Calculated properties

compound & case & method & change in the cell's outward dipole (after the step, with any gaseous product gone, from the surface before the step) [e Å] \\
\hline
β-Si3N4(0001) with NH2 at 6.0 × 10¹⁴ cm⁻² and NH at 6.0 × 10¹⁴ cm⁻² & reaction B-N-H* + SiH2Cl2 → B-N-SiH2Cl* + HCl (next cycle's ligand exchange; following N-H* + BCl3 → N-BCl2* + HCl and then N-BCl2* + NH3 → N-BCl(NH2)* + HCl and then N-BCl(NH2)* + NH3 → N-B(NH2)2* + HCl; the grafted B is bonded to one NH of the surface), 1.50 nm² cell & r2SCAN+rVV10 & -0.78 \\